Calculated properties

| compound | case | method | remark | result |
|---|---|---|---|---|
| dissociation of adsorbed RhCl(PF₃)₂ into adsorbed Rh(PF₃)₂ and Cl on O-precovered Rh(111) (10.2 O atoms per nm²) | 1.57 nm² cell | optB88-vdW//rev-vdW-DF2 | the same calculation in rev-vdW-DF2 missed its lab check on clean surfaces' barriers; the barrier may be too high, as the path starts above the reactants' lowest state | Ea from the adsorbed reactant 0.83 eV; ETS − E(gas-phase reactant) -1.59 eV; transition-state energy relative to that on the clean surface, both referenced to the gas phase 1.75 eV |
| a bilayer of GaSe-type Ga2SSe (S-Ga-Ga-Se from the bottom) sliding from AbbA BaaB to AbbA CbbC stacking | sites lettered from the bottom, anions in capitals | r2SCAN+rVV10 | not checked against measurements | magnitude of the electrostatic potential step across a lone GaSe-type Ga2SSe layer on this lattice 0.216 V; change in the electrostatic potential step (top vacuum minus bottom vacuum) 4.4 mV; switchable 2D polarization (half the absolute change in out-of-plane dipole moment per unit area) 0.019 pC/m; interlayer binding energy (in AbbA BaaB stacking) 15.06 meV/Å²; sliding barrier out of AbbA BaaB stacking 14.43 meV per unit cell; sliding barrier per area (out of AbbA BaaB stacking) 1.241 meV/Å² |